| formula | symmetry | case | theory | remark | result |
|---|---|---|---|---|---|
| monoclinic ZrO2 | - | Ga_Zr-La_Zr complex | PBE0 | the host may rearrange around Ga_Zr–La_Zr(0) | (0/2−) thermodynamic transition level above the valence band edge 1.99 eV |
| BaZn2Si2O7(111) slab | Cmcm, No. 63 | top layer Ba, then 2 O | r2SCAN | - | surface energy 0.82 J/m2 |